Simulation summary

HSE06 run on h-BN, O–Si defect pair (O(N)–Si(B)), at the measured lattice, charge -1, spin 1/2, about C1 symmetry, nucleus: B with 3 N at 1.42 to 1.46 Å, 2.58 Å from the atom with the most spin (remark: this charge is never the stable one; in a test radical the isotropic part was over 25% off the all-electron value) finished: isotropic component of the boron-11 hyperfine interaction = 7.19 MHz, dipolar hyperfine coupling T of ¹¹B (A∥ = a_iso + 2T) = 0.71 MHz